* orthorhombic La7P5S in Cmcm, #63: r2SCAN+rVV10 principal EFG component Vzz at the S site 1.47 ×10²¹ V/m², η of the EFG at S 0.68, unsigned quadrupole coupling constant (QCC) of S 2.46 MHz, highest nuclear quadrupole resonance frequency of sulfur 1.32 MHz
* Ca4AuSn8 in Pmm2, 197Au Mössbauer spectrum: DFT-r2SCAN Au Mössbauer ΔEQ -0.36 mm/s, principal EFG component Vzz at the Au site -3.34 ×10²¹ V/m², η of the EFG at Au 0.26